Computed values

hybrid DFT (HSE06) gives Hf₂Ti₂NbN₅ (#166) (-1.2% biaxial strain in the (0001) plane) a DOS near EF (about ±0.2 eV) of 0.274 states/eV per atom, a strain energy Es of 5.044 meV atom⁻¹ and an average in-plane stress (tensile positive) of -6.447 GPa.
hybrid DFT (HSE06) predicts that CoGaAl₂ (#63) has a DOS near EF (about ±0.2 eV) of 0.231 states/eV per atom, a VRH shear modulus G of 55.20 GPa, a polycrystalline Young's modulus (Hill) of 143.0 GPa, a Poisson's ratio (Voigt–Reuss–Hill average) of 0.295, an isotropic aggregate VP of 5.892 km/s and a transverse wave speed cT in a polycrystalline solid of 3.178 km/s.